Calculated properties

Compound & Symmetry & Functional & Volume [Å³/atom] \\
\hline
Mg$_2$SiGeN$_4$ & Pc, No. 7 & GGA-PBEsol & 11 \\
ZrSSe & P$\bar{3}$m1, No. 164 & rev-vdW-DF2 & 24 \\
Sn$_2$S$_3$Se & Cm, No. 8 & PBE+D3(BJ) & 23 \\
TaMoO$_4$ & P2$_1$/c, No. 14 & GGA-PBE & 11 \\
CdZn$_4$STe$_4$ & Imm2, No. 44 & Stillinger-Weber (force field) & 28 \\
MgZn3Te4 & P-43m & PBE+D3 & 30 \\
RbAuCl3 & C2/m & GGA-PBEsol & 28 \\
ScCu$_2$GaO$_4$ & P$\bar{3}$m1, No. 164 & MACE-MPA-0 (machine-learned potential) & 12 \\